- first transition state in the aqueous oxidation of the Si-Si bond of SiH(SiH3)F-SiH3 (a cluster model of silicon) by peracetic acid, 3 further explicit waters, etchant at 1 mol/L, multistep oxidation; at this point: Si-O forms and 2 H transfers: B3LYP-D4/C-PCM r(Si–Si_leaving) 2.359 Å, magnitude of the unstable-mode frequency 510 cm⁻¹, interatomic distance r(Si-O) for the developing bond 1.979 Å, ∠(forming bond, bond to LG) 90 °
- N on O's site with added F near the interface of amorphous Al2O3 on amorphous InGaZnO4, 6.5 Å into the amorphous InGaZnO4 from interface 1: r2SCAN (remark: one site in one model; the glass itself may hold the carrier; includes a wider rearrangement of the stack; the same calculation in HSE06 missed its lab check) E(0/-2) − E_V, with E_V of amorphous InGaZnO4 1.41 eV